Computed values

formula & space group & method & result \\
\hline
NbMo2Ge6 & C222 & r2SCAN & mean Nb Bader volume 14.1 Å³; mean Mo Bader volume 15.3 Å³; mean Ge Bader volume 15.7 Å³ \\
Ti$_{4}$C$_{2}$BiS & P$\bar{6}$m2 & r2SCAN & ħω_p (intraband, unscreened) 4.13 eV; lowest unscreened intraband plasma energy over electric-field directions 2.27 eV; lowest plasmon energy 19.94 eV; negative of the ratio of the real to the imaginary part of the permittivity at 633 nm 0.06; solar absorptance of an opaque sample 44 %; visible light transmittance of a 10 nm film 29 % \\
CoNiPd & C2/m & r2SCAN & nearest-neighbour Co–Co distance 2.29 Å; Co–Ni nearest-neighbor distance 2.47 Å; Ni–Pd nearest-neighbor distance 2.58 Å \\
Rb2TlAgBr6 & P21/c & r2SCAN+rVV10 & mean Rb Bader volume 28.9 Å³; mean Tl Bader volume 20.1 Å³; mean Ag Bader volume 18.8 Å³; mean Br Bader volume 37.5 Å³ \\
Y3Mg3Ag2Au & P-62m & r2SCAN & Im ε$_{inter}$ at ħω = 3 eV 7.3; Im ε$_{inter}$ at ħω = 5 eV 4.9 \\
Mg$_{2}$MoO$_{4}$(SeO$_{3}$) & P2$_{1}$ & r2SCAN & C44 39.2 GPa; C55 31.9 GPa; C66 24.1 GPa; C15 2.4 GPa; C25 16.4 GPa; C35 5.1 GPa \\
BaAl2(CO3)2(OH)4·3H2O & P-1 & r2SCAN+rVV10 & electric field gradient V$_{zz}$ at Ba 5.17 ×10²¹ V/m²; EFG asymmetry parameter η at the Ba site 0.85; size of the Ba NMR quadrupolar coupling C$_{Q}$ 29.5 MHz; highest zero-field quadrupole resonance frequency of the Ba nuclei 16.5 MHz \\
Y2Se3 & P21/m & r2SCAN + SOC & Δ$_{SO}$ 0.37 eV; SOC-induced valence-band spin splitting 0.00 meV; α (VB spin splitting) 0.00 eV Å; spin splitting of the conduction band 0.00 meV; conduction-band spin-splitting constant α 0.00 eV Å \\